First-principles data

[HSE12] RhSn2 (space group Cmce), +1% uniaxial strain along [100] (remark: doubtful: the average over energy may be far from the value at the Fermi level itself, and can even change the other way): density of states within about 0.4 eV of the Fermi level = 0.264 states/eV per atom
[r2SCAN meta-GGA] Cr6FeCoB4 (space group Amm2), -0.8% biaxial strain in the (001) plane: density of states within about 0.4 eV of the Fermi level = 0.703 states/eV per atom, energy relative to the unstrained cell = 2.396 meV/atom, mean in-plane stress, positive in tension = -5.236 GPa
[AM05] ZnFeO2 (space group Pmmm): density of states within about 0.4 eV of the Fermi level = 0.733 states/eV per atom, largest spin moment on one atom = 3.449 μB
[HSE06 hybrid DFT] Sc3GeN2 (space group P6_3/mmc), at 6 GPa: density of states within about 0.4 eV of the Fermi level = 0.146 states/eV per atom
[optB88-vdW] C18H12CuS12 (space group P-1): density of states within about 0.4 eV of the Fermi level = 0.139 states/eV per atom
[DFT (PBEsol)] Mn3Co2PtNi2 (space group Fmm2) (remark: doubtful): density of states within about 0.4 eV of the Fermi level = 1.169 states/eV per atom, shear modulus (Hill average) = 108.9 GPa, Young's modulus (Hill average) = 275.8 GPa, largest spin moment on one atom = 2.799 μB, Poisson's ratio (Hill average) = 0.266, longitudinal speed of sound in a polycrystal = 5.630 km/s
[SOGGA] CuNiO2 (space group C2/m), spins up-up-down: density of states within about 0.4 eV of the Fermi level = 0.536 states/eV per atom, spin polarisation near the Fermi level = 11.15 %, largest spin moment on one atom = 0.998 μB, energy relative to the parallel start = 42.76 meV per Ni atom
[HSE06 hybrid DFT] La6Bi3PSe2 (space group C2/m): density of states within about 0.4 eV of the Fermi level = 0.308 states/eV per atom